First-principles data

crystal & symmetry & case & method & specific surface energy [J m⁻²] \\
\hline
HfZrO & P3m1, no. 156 & (11$\bar{2}$0) facet, 8.1 Å film & PBEsol & 2.07 \\